Computed values

[r²SCAN] monoclinic HfO2 (P21/c), interstitial Ta, charge +3, atom: Ta with 7 O at 2.03 to 2.35 Å and 1 Hf at 2.52 Å, part of the defect (remark: the ground state's spin is unsure): Bader charge of Ta (ground state) = 2.17 e
[r2SCAN on r2SCAN+rVV10 geometries] clean Ta(110), surface Ta atom (bonded to 10 Ta, and to O of the adsorbate; 0.1 Å above the adsorbate-free surface's top heavy atom; one of 3 alike) beside reacted N2O (split into N2 (on Ta) and O (on Ta)), at a coverage of 0.81/nm² (remark: other products may be lower): Bader charge of Ta (ground state) = 0.30 e, Bader charge of Ta (with the core hole, counting its charge) = -0.38 e, range of the initial-state Ta 4f7/2 shifts over the like atoms (highest less lowest) = 0.12 eV
[r²SCAN] molybdenite (molybdenum disulfide) (P6_3/mmc, hexagonal), Ta_Mo–N_S, 2H polytype, at the measured lattice, charge 0, atom: Ta with 1 N at 2.02 Å and 5 S at 2.45 to 2.49 Å, part of the defect: Bader charge of Ta (ground state) = 1.88 e
[r2SCAN on r2SCAN+rVV10 geometries] adsorbate-free cubic-phase TaN(100) with structural distortion, surface Ta atom (bonded to 4 N, and to Se of the adsorbate; 0.6 Å below the adsorbate-free surface's top heavy atom) beside reacted H2Se (split into HSe (on Ta) and H (on N)), at a coverage of 0.65/nm² (remark: the thin slab distorts; the surface is metastable, as it has a lower form; other products may be lower): Bader charge of Ta (ground state) = 1.47 e, Bader charge of Ta (with the core hole, counting its charge) = 0.92 e